1. monoclinic Au₆Pd₂Cr (C2/m, no. 12), (010) slab, t_film = 6.0 Å: r2SCAN meta-GGA (remark: not the ground state) net magnetization 0.50 μ_B/atom
2. orthorhombic Co₃WTi₂Ge₃ (Amm2, no. 38), (010) slab, t_film = 15.7 Å: r2SCAN meta-GGA net magnetization 0.29 μ_B/atom
3. Ca3FeN3 (Cmcm): DFT (PBEsol) net magnetization 0.31 μ_B/atom
4. tetragonal Ni₂PtCo₂ (I4/mmm, no. 139): r2SCAN meta-GGA net magnetization 1.11 μ_B/atom
5. Fe5PtPd3Ni (P4mm): HSE03 net magnetization 1.84 μ_B/atom
6. tetragonal NiCoScGe₂ (I4̄m2, no. 119), (100) slab, t_film = 3.8 Å: HSE06 hybrid DFT (remark: doubtful) net magnetization 0.40 μ_B/atom
7. triclinic PtCo (P1̄, no. 2): HSE06 hybrid DFT net magnetization 1.22 μ_B/atom; vs observed: PtCo (CuAu type, P4/mmm): saturation moment per atom 1 μB (0 K, ordered state)
8. Mn2FeCoAl2 (P4mm): N12 net magnetization 0.60 μ_B/atom